Calculated properties

## tetragonal SrWO₄
r2SCANh results
calculated Eg (direct): 5.90 eV
crystal density: 6.36 g cm⁻³
energy relative to competing phases: -123 meV atom⁻¹
observed: density 6.354 g/cm³ (scheelite)

## weberite Pb₂Sb₂O₇ (Ima2)
DFT-HSE06 results
calculated Eg (direct): 3.46 eV
calculated energy gap including spin-orbit interaction: 3.15 eV
crystal density: 8.25 g cm⁻³
energy relative to competing phases: 15 meV atom⁻¹

## K2Ga3 (I4/mmm)
DFT-HSE06 results
calculated Eg (direct): 0.88 eV

## Al₂Si₂O₇ (C2/c)
DFT-HSE06 results
calculated Eg (direct): 7.26 eV

## CaMg(AsO₄)F (C2/c)
DFT-HSE06 results
calculated Eg (direct): 6.37 eV

## CuInGeSe4 (I-4)
DFT-HSE06 results
calculated Eg (direct): 1.73 eV
calculated energy gap including spin-orbit interaction: 1.63 eV
observed: CuInGeSe4 (tetragonal): band gap 1.26 eV

## K₂S (potassium sulfide) (P6₃/mmc)
DFT-HSE06 results
calculated Eg (direct): 3.24 eV

## MgInAlTe₄ (magnesium indium aluminum telluride) (I-4)
DFT-HSE06 results
calculated Eg (direct): 2.38 eV
calculated energy gap including spin-orbit interaction: 1.90 eV

## BiInSeS₂ (Pnma)
DFT-HSE06 results
calculated Eg (direct): 2.28 eV
calculated energy gap including spin-orbit interaction: 1.80 eV
crystal density: 5.96 g cm⁻³
energy relative to competing phases: 15 meV atom⁻¹

## CaLaCoNbO6 (Pc)
DFT-HSE06 results
calculated Eg (direct): 3.90 eV

## AgCuZnSiTe₄ (I-4)
DFT-HSE06 results
calculated Eg (direct): 0.99 eV

## KSn₃As₃ (potassium tin arsenide) (Pnma)
DFT-HSE06 results
calculated Eg (direct): 1.42 eV
calculated energy gap including spin-orbit interaction: 1.31 eV
crystal density: 4.72 g cm⁻³
energy relative to competing phases: -50 meV atom⁻¹